Calculated properties

* tetragonal SrInBi2 in No. 123, neutral Bi-site vacancy, relative to the pure elements, supercell of 32 atoms: r2SCAN+SOC (remark: doubtful: it includes the strain energy of another functional's geometry) ΔE_f 0.76 eV
* orthorhombic Fe3Co3Ga2 in No. 47, neutral antisite Ga on the Fe sublattice (next to 6 Co and 2 Fe), relative to the pure elements, supercell of 32 atoms: PBEsol ΔE_f -0.58 eV
* Sc2IrCu in P4/mmm, neutral Ir vacancy, 32-atom cell, from the pure elements: PBEsol ΔE_f 2.50 eV
* tetragonal Au12Cu3Zn in No. 123, neutral antisite Cu on the Au sublattice (site 5 of 5), relative to the pure elements, supercell of 32 atoms: optPBE-vdW (remark: doubtful: it includes the strain energy of another functional's geometry) ΔE_f -0.22 eV
* monoclinic Sc6ZnSe5 in No. 12, neutral Se-site vacancy (site 1 of 3), relative to the pure elements, supercell of 36 atoms: r2SCAN ΔE_f 4.51 eV
* trigonal La3AgAl3Ge2 in No. 157, neutral Ge self-interstitial, relative to the pure elements, supercell of 27 atoms: PBEsol ΔE_f 0.96 eV
* trigonal TiRhAs in No. 157, neutral As-site vacancy (next to 6 Rh and 3 Ti), relative to the pure elements, supercell of 27 atoms: r2SCAN-L (remark: doubtful: it includes the strain energy of another functional's geometry) ΔE_f 1.22 eV
* cubic CaPb3 in No. 221, neutral antisite Ca on the Pb sublattice, 32-atom simulation cell, Ca-rich chemical potentials: r2SCAN ΔE_f -0.99 eV
* trigonal MgCrF6 in No. 149, neutral F self-interstitial, relative to the pure elements, supercell of 24 atoms: PBEsol ΔE_f 1.17 eV
* monoclinic K2CaSnO4 in No. 10, neutral Sn-site vacancy, relative to the pure elements, supercell of 32 atoms: r2SCAN+D3(BJ) ΔE_f 10.71 eV
* TaSnPtS6, neutral S vacancy (next to 1 Ta) in a sheet, 27-atom cell, from the pure elements: PBEsol ΔE_f 1.50 eV
* Ti4Zr2C5 in R-3m, neutral Ti-on-Zr antisite, 33-atom cell, from the pure elements: r2SCAN ΔE_f 0.74 eV
* TaNb2N3 in Imm2, neutral Ta vacancy, 24-atom cell, from the pure elements: optB88-vdW (remark: doubtful: it includes the strain energy of another functional's geometry) ΔE_f 3.90 eV
* tetragonal Sr2Rh3PdGe4 in No. 115, neutral Rh-site vacancy (5-fold site), relative to the pure elements, supercell of 30 atoms: BEEF-vdW (remark: doubtful: it includes the strain energy of another functional's geometry) ΔE_f 1.28 eV
* tetragonal ScHf2Zr4Ti in No. 123, neutral antisite Sc on the Hf sublattice (next to 4 Ti and 8 Zr), relative to the pure elements, supercell of 32 atoms: r2SCAN+SOC (remark: doubtful: it includes the strain energy of another functional's geometry) ΔE_f -0.02 eV
* Sc2MoCr in P4mm, neutral Cr vacancy, 32-atom cell, from the pure elements: r2SCAN ΔE_f 1.32 eV
* LaIrSb in P31m, neutral Ir vacancy (next to 6 La and 3 Sb), 27-atom cell, from the pure elements: SevenNet-0 (machine-learned potential) ΔE_f 0.33 eV
* tetragonal Y4Ni3Bi8 in No. 115, neutral Ni self-interstitial, relative to the pure elements, supercell of 30 atoms: LDA (remark: doubtful: it includes the strain energy of another functional's geometry) ΔE_f -0.08 eV
* rhombohedral MgLuAlO4 in No. 160, neutral O-site vacancy (next to 1 Al and 3 Mg), relative to the pure elements, supercell of 28 atoms: r2SCAN ΔE_f 6.89 eV
* monoclinic Ag5InSn in No. 15, neutral In-site vacancy, relative to the pure elements, supercell of 28 atoms: HSE06 (remark: doubtful: it includes the strain energy of another functional's geometry) ΔE_f 1.01 eV
* trigonal CaZnGe in No. 157, neutral Zn-site vacancy, relative to the pure elements, supercell of 27 atoms: PBEsol ΔE_f 1.17 eV
* tetragonal Sr2Pt3PdSi4 in No. 115, neutral antisite Sr on the Pt sublattice (4-fold site), relative to the pure elements, supercell of 30 atoms: PET-OMat-S (machine-learned potential) ΔE_f 3.13 eV
* CoPt2Al in P4/mmm, neutral Al-on-Pt antisite, 32-atom cell, from the pure elements: r2SCAN (remark: doubtful: it includes the strain energy of another functional's geometry) ΔE_f -0.18 eV
* tetragonal YPt2Pd in No. 123, neutral Y-site vacancy, relative to the pure elements, supercell of 32 atoms: HSE06 (remark: doubtful: it includes the strain energy of another functional's geometry) ΔE_f 6.43 eV
* cubic Ba2ScSnO6 in No. 225, neutral Sn self-interstitial, relative to the pure elements, supercell of 30 atoms: PET-MAD-S 1.6 (machine-learned potential) ΔE_f 0.19 eV
* cubic Nb3Zn in No. 223, neutral antisite Zn on the Nb sublattice, 32-atom simulation cell, Nb-rich chemical potentials: r2SCAN+SOC (remark: doubtful: it includes the strain energy of another functional's geometry) ΔE_f 0.11 eV
* hexagonal Ca5Bi3O12 in No. 189, neutral Ca-site vacancy (9-fold site), relative to the pure elements, supercell of 40 atoms: MACE-MPA-0 (machine-learned potential) ΔE_f 6.70 eV
* Pb2Sn4Se5Te in P3m1, neutral Pb-on-Se antisite (site 2 of 5), 36-atom cell, from the pure elements: r2SCAN (remark: doubtful: the cells may differ in a second way, such as a distortion that only some of them made, so their differences needn't come from the stated change) ΔE_f 2.44 eV
* monoclinic Zr3Co8Zn in No. 8, neutral antisite Co on the Zr sublattice (next to 12 Co and 4 Zr), relative to the pure elements, supercell of 36 atoms: r2SCAN ΔE_f 0.56 eV
* Zr5Sn3C in P63/mcm, neutral Zr vacancy (17-fold site), 36-atom cell, from the pure elements: PBEsol ΔE_f 4.39 eV
* hexagonal ordered Sn0.5Ge0.5 in No. 187, neutral Cu interstitial defect, 36-atom simulation cell, Ge-rich chemical potentials: LDA (remark: doubtful: it includes the strain energy of another functional's geometry) ΔE_f 1.09 eV
* tetragonal ordered LaNi2Ge0.5Si1.5 in No. 115, neutral Si-site vacancy (5-fold site), relative to the pure elements, supercell of 30 atoms: HSE06 (remark: doubtful: it includes the strain energy of another functional's geometry) ΔE_f 2.47 eV